First-principles data

Q: What does r2SCAN+rVV10 give for double-layer WSSe (remark: this method failed a lab check: work of separation)?
A: The work of separation W_sep is 0.356 J/m².